According to r2SCAN+rVV10, Cs₂Cr₃S₄ [Cm] has a noncollinear stabilization energy relative to the most stable collinear configuration of 0.0 meV per magnetic atom, an energy gain of noncollinear order at fixed geometry of 0.0 meV per magnetic atom, a stabilisation energy of non-coplanar magnetic order with respect to the lowest-energy planar or collinear order of 0.0 meV per magnetic atom, a stabilization energy of the most stable spin configuration found, collinear or not, relative to the trial's own configuration of 0.0 meV per magnetic atom, a net magnetization per magnetic atom after relaxation of the spin directions of 0.00 μB and a magnetisation μ₀M with spins free to rotate of 0.00 T.

At the LDA level, Mn₂Ge [I4/mmm] shows a noncollinear stabilization energy relative to the most stable collinear configuration of 26.9 meV per magnetic atom, an energy gain of noncollinear order at fixed geometry of 25.3 meV per magnetic atom, a stabilisation energy of non-coplanar magnetic order with respect to the lowest-energy planar or collinear order of 0.0 meV per magnetic atom, a stabilization energy of the most stable spin configuration found, collinear or not, relative to the trial's own configuration of 33.6 meV per magnetic atom, a relative spin angle θ for the closest neighbors that are not collinear of 106 deg and a net magnetization per magnetic atom after relaxation of the spin directions of 1.28 μB.

According to r2SCAN, FeCr3S6 [P-1] has a noncollinear stabilization energy relative to the most stable collinear configuration of 0.0 meV per magnetic atom, an energy gain of noncollinear order at fixed geometry of 0.0 meV per magnetic atom, a stabilisation energy of non-coplanar magnetic order with respect to the lowest-energy planar or collinear order of 0.0 meV per magnetic atom, a stabilization energy of the most stable spin configuration found, collinear or not, relative to the trial's own configuration of 0.0 meV per magnetic atom, a net magnetization per magnetic atom after relaxation of the spin directions of 1.00 μB and a magnetisation μ₀M with spins free to rotate of 0.26 T.

According to r2SCAN+U, BaMn₃O₄ [Pmn2₁] has a noncollinear stabilization energy relative to the most stable collinear configuration of 3.7 meV per magnetic atom, an energy gain of noncollinear order at fixed geometry of 3.1 meV per magnetic atom, a stabilisation energy of non-coplanar magnetic order with respect to the lowest-energy planar or collinear order of 0.0 meV per magnetic atom, a stabilization energy of the most stable spin configuration found, collinear or not, relative to the trial's own configuration of 3.7 meV per magnetic atom and a stabilization energy of the lowest collinear or noncollinear state relative to the ferromagnet of 108 meV per magnetic atom.

According to r2SCAN, FeGaO₃ [Cm] has a noncollinear stabilization energy relative to the most stable collinear configuration of 12.8 meV per magnetic atom, an energy gain of noncollinear order at fixed geometry of 22.5 meV per magnetic atom, a stabilisation energy of non-coplanar magnetic order with respect to the lowest-energy planar or collinear order of 0.0 meV per magnetic atom, a stabilization energy of the most stable spin configuration found, collinear or not, relative to the trial's own configuration of 12.8 meV per magnetic atom, a relative spin angle θ for the closest neighbors that are not collinear of 120 deg and a net magnetization per magnetic atom after relaxation of the spin directions of 0.00 μB.

At the r2SCAN level, YMnIn [P6̄2m] shows a noncollinear stabilization energy relative to the most stable collinear configuration of 11.6 meV per magnetic atom, an energy gain of noncollinear order at fixed geometry of 25.2 meV per magnetic atom, a stabilisation energy of non-coplanar magnetic order with respect to the lowest-energy planar or collinear order of 0.0 meV per magnetic atom, a stabilization energy of the most stable spin configuration found, collinear or not, relative to the trial's own configuration of 11.6 meV per magnetic atom, a relative spin angle θ for the closest neighbors that are not collinear of 120 deg and a net magnetization per magnetic atom after relaxation of the spin directions of 0.00 μB.

At the r2SCAN+U level, CrMoO₃ [R3c] shows a noncollinear stabilization energy relative to the most stable collinear configuration of 0.0 meV per magnetic atom, an energy gain of noncollinear order at fixed geometry of 0.0 meV per magnetic atom, a stabilisation energy of non-coplanar magnetic order with respect to the lowest-energy planar or collinear order of 0.0 meV per magnetic atom, a stabilization energy of the most stable spin configuration found, collinear or not, relative to the trial's own configuration of 0.0 meV per magnetic atom, a net magnetization per magnetic atom after relaxation of the spin directions of 0.00 μB and a magnetisation μ₀M with spins free to rotate of 0.00 T.

According to r2SCAN, Li₃Mn₄O₇ [R3] has a noncollinear stabilization energy relative to the most stable collinear configuration of 0.0 meV per magnetic atom, an energy gain of noncollinear order at fixed geometry of 0.0 meV per magnetic atom, a stabilisation energy of non-coplanar magnetic order with respect to the lowest-energy planar or collinear order of 0.0 meV per magnetic atom, a stabilization energy of the most stable spin configuration found, collinear or not, relative to the trial's own configuration of 19.0 meV per magnetic atom, a net magnetization per magnetic atom after relaxation of the spin directions of 0.00 μB and a magnetisation μ₀M with spins free to rotate of 0.00 T.

According to r2SCAN, Tl4Ca3Mn2S7 [P3m1] has a noncollinear stabilization energy relative to the most stable collinear configuration of 0.0 meV per magnetic atom, an energy gain of noncollinear order at fixed geometry of 0.0 meV per magnetic atom, a stabilisation energy of non-coplanar magnetic order with respect to the lowest-energy planar or collinear order of 0.0 meV per magnetic atom, a stabilization energy of the most stable spin configuration found, collinear or not, relative to the trial's own configuration of 0.0 meV per magnetic atom, a net magnetization per magnetic atom after relaxation of the spin directions of 0.00 μB and a magnetisation μ₀M with spins free to rotate of 0.00 T.

At the r2SCAN+U level, FeSbO4 [Cm] shows a noncollinear stabilization energy relative to the most stable collinear configuration of 0.0 meV per magnetic atom, an energy gain of noncollinear order at fixed geometry of 0.0 meV per magnetic atom, a stabilisation energy of non-coplanar magnetic order with respect to the lowest-energy planar or collinear order of 0.0 meV per magnetic atom, a stabilization energy of the most stable spin configuration found, collinear or not, relative to the trial's own configuration of 0.0 meV per magnetic atom, a net magnetization per magnetic atom after relaxation of the spin directions of 1.67 μB and a magnetisation μ₀M with spins free to rotate of 0.29 T.

According to r2SCAN, CoTiVS4 [Imma] has a noncollinear stabilization energy relative to the most stable collinear configuration of 0.0 meV per magnetic atom, an energy gain of noncollinear order at fixed geometry of 0.0 meV per magnetic atom, a stabilisation energy of non-coplanar magnetic order with respect to the lowest-energy planar or collinear order of 0.0 meV per magnetic atom, a stabilization energy of the most stable spin configuration found, collinear or not, relative to the trial's own configuration of 0.0 meV per magnetic atom, a net magnetization per magnetic atom after relaxation of the spin directions of 0.00 μB and a magnetisation μ₀M with spins free to rotate of 0.00 T.

According to r2SCAN, Li4Ag2F11 [Amm2] has a noncollinear stabilization energy relative to the most stable collinear configuration of 0.0 meV per magnetic atom, an energy gain of noncollinear order at fixed geometry of 0.0 meV per magnetic atom, a stabilisation energy of non-coplanar magnetic order with respect to the lowest-energy planar or collinear order of 0.0 meV per magnetic atom, a stabilization energy of the most stable spin configuration found, collinear or not, relative to the trial's own configuration of 0.0 meV per magnetic atom, a net magnetization per magnetic atom after relaxation of the spin directions of 0.00 μB and a magnetisation μ₀M with spins free to rotate of 0.00 T.